DFT results

We ran r²SCAN on Cu₄HfTe₄ (I-42m, no. 121) and found that its formation energy from the elements is -0.36 eV per atom. We ran r²SCAN on Ti2N2S (P-3m1) and found that its formation energy from the elements is -1.62 eV per atom. We ran HSE on Pd₃WSe₅ (R3, no. 146) (remark: doubtful: it includes the strain energy of another functional's geometry) and found that its formation energy from the elements is -0.04 eV per atom. When CsRb₃Br₈ (Cm, no. 8) is calculated with HSE, the formation energy from the elements is -1.34 eV per atom. We ran AM05 on Cs₄AuAgAs₂ (C2/m, no. 12) and found that its formation energy from the elements is -0.38 eV per atom. We ran GGA-PBEsol on NbTiCN (P2/m) and found that its formation energy from the elements is -1.20 eV per atom. When Ba₂HFCl₂ (P-4m2, no. 115) is calculated with RPA@r2SCAN, the formation energy from the elements is -2.72 eV per atom. We ran r²SCAN on NbSi₂C₃ (P3m1, no. 156) and found that its formation energy from the elements is -0.07 eV per atom. When Sc₄AsS₃ (I4/mmm, no. 139) is calculated with optB86b-vdW (remark: doubtful: it includes the strain energy of another functional's geometry), the formation energy from the elements is -1.93 eV per atom. We ran AM05 on Ag2SiTe3 (C2/c) (remark: doubtful: it includes the strain energy of another functional's geometry) and found that its formation energy from the elements is 0.08 eV per atom. When LuPd₂Si₂ (I4/mmm, no. 139) is calculated with WC (remark: doubtful: it includes the strain energy of another functional's geometry), the formation energy from the elements is -0.92 eV per atom. We ran N12 on Sn₅Si₃ (Amm2, no. 38) and found that its formation energy from the elements is 0.17 eV per atom. We ran HSE on Mg₄Hg₂Te₅S (P1, no. 1) and found that its formation energy from the elements is -0.81 eV per atom. We ran r²SCAN on Rh₅Mg (Cmmm, no. 65) and found that its formation energy from the elements is -0.12 eV per atom. When RuAu₅ (Cmmm, no. 65) is calculated with r2SCAN+rVV10, the formation energy from the elements is 0.24 eV per atom. When Ti8Mo2NiPt (I4/mmm) is calculated with GGA-PBEsol, the formation energy from the elements is -0.28 eV per atom.